Calculated properties

| crystal | system | method | remark | ¹⁷O quadrupole coupling C_Q (eQV_zz/h) [MHz] | η<sub>Q</sub> |
|---|---|---|---|---|---|
| a-InGaZnO<sub>4</sub> cooled at a rate of 270 × 10¹² K/s | O atom (bonded to 2 In and 1 Ga; 3.11 Å from the defect) at an O vacancy (charge +2; the missing O was bonded to 2 In and 1 Zn; nearest metals Zn at 2.0 Å, In at 2.0 Å, In at 2.6 Å, Ga at 3.1 Å and Ga at 3.2 Å) | r2SCAN | such values missed their lab check; a learned potential made the glass | 4.99 | 0.44 |